{"formula": "amorphous gallium-selenium (19 at.% Ga and 81 at.% Se)", "xc": "r2SCAN+rVV10", "remark": "a learned potential made the glass", "density [g/cm³]": 4.430, "Young's modulus [GPa]": 17.953, "mean coordination": 2.549, "mean bond length [Å]": 2.401, "formation energy [eV/atom]": -0.220}
{"formula": "a-InGaZnO4", "case": "Pt_In center, average over sites", "xc": "HSE", "remark": "this method failed its lab check; a learned potential made the glass", "effective correlation energy U (charge 0) [eV]": 0.50, "effective correlation energy U (charge -1) [eV]": 1.28, "effective correlation energy U (charge -2) [eV]": -0.78}
{"formula": "amorphous Ge21As18Te47Se14", "xc": "r2SCAN+rVV10", "remark": "a learned potential made the glass", "harmonic heat capacity (100 K) [J/(g K)]": 0.188, "harmonic heat capacity (150 K) [J/(g K)]": 0.217, "harmonic heat capacity (200 K) [J/(g K)]": 0.230, "harmonic heat capacity (250 K) [J/(g K)]": 0.237, "harmonic heat capacity (300 K) [J/(g K)]": 0.240, "harmonic heat capacity (400 K) [J/(g K)]": 0.245}
{"formula": "a-ZrO2", "case": "Bi_Zr center, average over sites", "xc": "r²SCAN", "remark": "the same calculation in HSE06 failed its lab check; a learned potential made the glass", "transition level above valence band (+1/0) [eV]": 1.12, "transition level above valence band (0/-1) [eV]": 0.89, "transition level above valence band (-1/-2) [eV]": 3.88, "transition level above valence band (+1/-1) [eV]": 1.01}
{"formula": "amorphous germanium-antimony-tellurium-sulfur (24 at.% Ge, 28 at.% Sb, 26 at.% Te and 22 at.% S)", "xc": "r²SCAN", "remark": "a learned potential made the glass", "static dielectric constant": 27.023}
{"formula": "amorphous Si85B15 oxynitride with 77% N", "xc": "r2SCAN+rVV10", "remark": "a learned potential made the glass", "density [g/cm³]": 2.838, "Young's modulus [GPa]": 205.218, "mean coordination of the cations": 3.871, "mean bond length [Å]": 1.691, "formation energy [eV/atom]": -1.389}
{"formula": "a-Hf28Al10Si2O30N30", "xc": "r2SCAN+rVV10", "remark": "a learned potential made the glass; this method failed its lab check; its conductivities tend to be low", "Allen-Feldman thermal conductivity (100 K) [W/(m K)]": 0.356, "Allen-Feldman thermal conductivity (150 K) [W/(m K)]": 0.493, "Allen-Feldman thermal conductivity (200 K) [W/(m K)]": 0.606, "Allen-Feldman thermal conductivity (250 K) [W/(m K)]": 0.692, "Allen-Feldman thermal conductivity (400 K) [W/(m K)]": 0.842, "Allen-Feldman thermal conductivity (500 K) [W/(m K)]": 0.891}
{"formula": "a-In-Zn-Ga-Ge-O (cation ratio In:Zn:Ga:Ge = 32:30:22:16)", "xc": "r2SCAN+rVV10", "remark": "a learned potential made the glass", "density [g/cm³]": 5.800, "Young's modulus [GPa]": 96.698, "mean coordination of the cations": 4.898, "mean bond length [Å]": 2.004, "formation energy [eV/atom]": -1.780}
{"formula": "a-Si27.2Ca16O29.5N27.3", "xc": "r2SCAN+rVV10", "remark": "a learned potential made the glass; this method failed its lab check; its conductivities tend to be low", "Allen-Feldman thermal conductivity at 300 K [W/(m K)]": 0.926, "thermal diffusivity at 300 K [mm²/s]": 0.451}
{"formula": "a-Ta-Si-Ga-O (cation ratio Ta:Si:Ga = 71:24:5)", "xc": "r2SCAN+rVV10", "remark": "a learned potential made the glass; this method failed its lab check; its conductivities tend to be low", "Allen-Feldman thermal conductivity (100 K) [W/(m K)]": 0.329, "Allen-Feldman thermal conductivity (150 K) [W/(m K)]": 0.433, "Allen-Feldman thermal conductivity (200 K) [W/(m K)]": 0.507, "Allen-Feldman thermal conductivity (250 K) [W/(m K)]": 0.563, "Allen-Feldman thermal conductivity (400 K) [W/(m K)]": 0.666, "Allen-Feldman thermal conductivity (500 K) [W/(m K)]": 0.703}
{"formula": "a-Hf29.7Si4.4O61.3N4.6", "xc": "r2SCAN+rVV10", "remark": "a learned potential made the glass; this method failed its lab check; its conductivities tend to be low", "Allen-Feldman thermal conductivity (600 K) [W/(m K)]": 0.925}
{"formula": "a-Ta-W-Ge-Ti-O (cation ratio Ta:W:Ge:Ti = 48:26:17:9)", "xc": "r2SCAN+rVV10", "remark": "a learned potential made the glass; the cells have voids", "harmonic heat capacity (500 K) [J/(g K)]": 0.396, "harmonic heat capacity (600 K) [J/(g K)]": 0.412}
{"formula": "amorphous Al-doped HfO2 (5 cation % Al)", "xc": "r2SCAN+rVV10", "remark": "a learned potential made the glass", "harmonic heat capacity (100 K) [J/(g K)]": 0.116, "harmonic heat capacity (150 K) [J/(g K)]": 0.172, "harmonic heat capacity (200 K) [J/(g K)]": 0.217, "harmonic heat capacity (250 K) [J/(g K)]": 0.251, "harmonic heat capacity (300 K) [J/(g K)]": 0.276, "harmonic heat capacity (400 K) [J/(g K)]": 0.308}
{"formula": "amorphous Sn77Zr23 oxide", "xc": "r2SCAN+rVV10", "remark": "a learned potential made the glass", "density [g/cm³]": 6.24}
{"formula": "amorphous Ti49Ta23Ge20Nb8 oxide", "xc": "r2SCAN+rVV10", "remark": "a learned potential made the glass", "harmonic heat capacity (100 K) [J/(g K)]": 0.189, "harmonic heat capacity (150 K) [J/(g K)]": 0.288, "harmonic heat capacity (200 K) [J/(g K)]": 0.366, "harmonic heat capacity (250 K) [J/(g K)]": 0.425, "harmonic heat capacity (300 K) [J/(g K)]": 0.470, "harmonic heat capacity (400 K) [J/(g K)]": 0.530}
{"formula": "amorphous Sb40Se52Te8", "xc": "r2SCAN+rVV10", "remark": "a learned potential made the glass; this method failed its lab check; its conductivities tend to be low", "Allen-Feldman thermal conductivity (600 K) [W/(m K)]": 0.181}